[HSE06+D3(BJ)] PdPtSn2S8 (P-1), +1.2% biaxial strain in the (100) plane (remark: without LO-TO splitting): top zone-centre optical mode = 357 cm⁻¹